DFT results

Compound; Symmetry; System; Functional; Remark; Result
beta-trisilicon tetranitride; P6₃/m; nitrogen antisite on the silicon site, charge -3, C1 symmetry, local vibrational mode: the only one found about its light atoms, in a phonon gap; r²SCAN; "its lab check passed, but had no case like this; further local modes may be missing; may lie within the host's longitudinal optical band"; harmonic ¹⁴N → ¹⁵N isotope shift for the defect N atom -5.8 cm-1
alpha-Al2O3; R-3c; interstitial O next to interstitial O, charge 0, C2 symmetry, local vibrational mode: the 2nd highest of 4 found about its light atoms, shared by the defect's O and O; r²SCAN; "its lab check passed, but had no case like this; the structure may be metastable in r2SCAN"; ¹⁶O → ¹⁸O isotope shift of the harmonic frequency (both defect O atoms substituted) -35.4 cm-1